{"formula": "NbNiSn", "sg": "P6₃/mmc", "case": "Zn atom occupying a Sn lattice site, 1 in 12", "xc": "GGA-PBEsol", "energy of substitution [eV]": 0.26}
{"formula": "AgZn₂AlS₄", "sg": "I4̄2m", "case": "Cd atom occupying a Zn lattice site, 1 in 8", "xc": "GGA-PBEsol", "energy of substitution [eV]": 0.39}
{"formula": "ordered HfS₁.₂₅Se₀.₇₅", "sg": "P3m1", "case": "Sc atom occupying a Hf lattice site (site 2 of 4), 1 in 12", "xc": "HSE06+D3(BJ)", "remark": "doubtful: it includes the strain energy of another functional's geometry", "energy of substitution [eV]": 0.56}
{"formula": "Nb₉Mo₇", "sg": "Pm3̄m", "case": "Pb atom occupying a Mo lattice site (site 2 of 3), 1 in 14", "xc": "BEEF-vdW", "remark": "doubtful: it includes the strain energy of another functional's geometry", "energy of substitution [eV]": 1.63}
{"formula": "ordered Ga₀.₇₅Al₀.₂₅As", "sg": "Pmm2", "case": "Ge atom occupying a Ga lattice site (site 2 of 2), 1 in 12", "xc": "r²SCAN", "remark": "doubtful", "energy of substitution [eV]": 1.81}
{"formula": "Zn2Si2P3As", "sg": "C2", "case": "Se substituting for As, 1 in 4", "xc": "MACE-MPA-0 (machine-learned potential)", "energy of substitution [eV]": -0.14}
{"formula": "HfGa2-type TiAl₂", "case": "Ta atom occupying a Ti lattice site, 1 in 8", "xc": "r²SCAN", "energy of substitution [eV]": 0.54}
{"formula": "In3Al3P2As4", "sg": "P3m1", "case": "Si substituting for P (next to 4 Al), 1 in 6", "xc": "PET-OMat-S (machine-learned potential)", "energy of substitution [eV]": 1.76}
{"formula": "Nb₂Ni", "sg": "I4/mcm", "case": "Mo atom occupying a Nb lattice site, 1 in 16", "xc": "r²SCAN+rVV10", "energy of substitution [eV]": 0.36}
{"formula": "SrHfZr2N4", "sg": "R3m", "case": "Ti substituting for Zr (site 2 of 2), 1 in 8", "xc": "HSE", "remark": "doubtful: it includes the strain energy of another functional's geometry", "energy of substitution [eV]": 0.73}
{"formula": "Bi₂Si₃O₉", "sg": "P6₃/m", "case": "Gd atom occupying a Bi lattice site, 1 in 4", "xc": "GGA-PBEsol", "energy of substitution [eV]": -5.53}
{"formula": "2H-GaS", "case": "Zn atom occupying a S lattice site, 1 in 16", "xc": "BEEF-vdW", "remark": "doubtful: it includes the strain energy of another functional's geometry", "energy of substitution [eV]": 3.42}
{"formula": "Ti₅Ta₃C₄", "sg": "Cm", "case": "B atom occupying a C lattice site (next to 2 Ta and 4 Ti), 1 in 8", "xc": "MACE-MPA-0 (machine-learned potential)", "energy of substitution [eV]": 1.06}
{"formula": "Cu6ZnGa", "sg": "P-6m2", "case": "Li substituting for Ga, 1 in 6", "xc": "HSE", "energy of substitution [eV]": 0.39}
{"formula": "In₃P₂Sb", "sg": "Cm", "case": "Sn atom occupying an In lattice site (site 1 of 6), 1 in 18", "xc": "DFT-LDA", "remark": "doubtful: it includes the strain energy of another functional's geometry", "energy of substitution [eV]": 0.78}
{"formula": "MgO₂", "sg": "Pa3̄", "case": "Ir atom occupying a Mg lattice site, 1 in 8", "xc": "GGA-PBEsol", "energy of substitution [eV]": 6.04}
{"formula": "Lu₂Si₂O₇", "sg": "C2/m", "case": "Ta atom occupying a Lu lattice site, 1 in 6", "xc": "r²SCAN", "energy of substitution [eV]": 5.74}
{"formula": "SrRh₆GeAs₃", "sg": "P6̄m2", "case": "P atom occupying an As lattice site, 1 in 9", "xc": "HSE", "energy of substitution [eV]": -0.31}
{"formula": "Ti₃AuH₃", "sg": "Pm3̄n", "case": "Mo atom occupying a Ti lattice site, 1 in 12", "xc": "GGA-PBEsol", "energy of substitution [eV]": 1.22}
{"formula": "La2VIr4Si3", "sg": "P-4m2", "case": "Ga substituting for Si (5-fold site), 1 in 9", "xc": "GGA-PBEsol", "remark": "doubtful: it relaxed to a cell whose proportions differ from the given one's by over 8%", "energy of substitution [eV]": 1.05}
{"formula": "1T-HfS2", "sg": "P-3m1", "case": "Ir substituting for Hf, 1 in 9", "xc": "GGA-PBEsol", "remark": "doubtful: it includes the strain energy of another functional's geometry", "energy of substitution [eV]": 4.87}
{"formula": "wurtzite MgTe", "case": "Fe atom occupying a Mg lattice site, 1 in 24", "xc": "WC", "remark": "doubtful: it includes the strain energy of another functional's geometry", "energy of substitution [eV]": 2.91}
{"formula": "ordered Mg₀.₅Hg₀.₅S", "sg": "I4̄2d", "case": "Br atom occupying a S lattice site, 1 in 16", "xc": "GGA-PBEsol", "energy of substitution [eV]": 0.43}
{"formula": "PdAl₂", "sg": "Fm3̄m", "case": "Mo atom occupying an Al lattice site, 1 in 32", "xc": "optB88-vdW", "remark": "doubtful: it includes the strain energy of another functional's geometry", "energy of substitution [eV]": 2.75}
{"formula": "CuAl₂O₄", "sg": "I4₁/amd", "case": "Sn atom occupying a Cu lattice site, 1 in 4", "xc": "GGA-PBEsol", "energy of substitution [eV]": -2.17}
{"formula": "ordered In₀.₈₇₅Ga₀.₁₂₅As", "sg": "I4̄m2", "case": "P atom occupying an As lattice site (next to 4 In), 1 in 16", "xc": "GGA-PBEsol", "energy of substitution [eV]": -0.03}
{"formula": "CaAuAl₄Ge₂", "sg": "R3̄m", "case": "In atom occupying an Al lattice site (next to 1 Au and 3 Ge), 1 in 16", "xc": "r²SCAN", "energy of substitution [eV]": 0.42}
{"formula": "HfZr₂TiTe₈", "sg": "P2/m", "case": "Br atom occupying a Te lattice site (next to 1 Ti and 2 Zr), 1 in 16", "xc": "OFR2", "remark": "doubtful: it includes the strain energy of another functional's geometry", "energy of substitution [eV]": -0.90}
{"formula": "RbSnSe₂S", "sg": "P1̄", "case": "P atom occupying a Se lattice site (5-fold site), 1 in 12", "xc": "GGA-PBEsol", "energy of substitution [eV]": 1.13}
{"formula": "Ti₅Te₄", "sg": "I4/m", "case": "Cr atom occupying a Ti lattice site (12-fold site), 1 in 15", "xc": "HSE", "energy of substitution [eV]": 1.86}
{"formula": "Fe₂Co₃Pt₂Ni", "sg": "C2", "case": "Ag atom occupying a Ni lattice site, 1 in 4", "xc": "HSE", "remark": "doubtful: it includes the strain energy of another functional's geometry", "energy of substitution [eV]": 0.66}
{"formula": "In3Ga2AsSb4", "sg": "C2", "case": "Cd substituting for Ga (site 2 of 2), 1 in 6", "xc": "MACE-MPA-0 (machine-learned potential)", "energy of substitution [eV]": 0.25}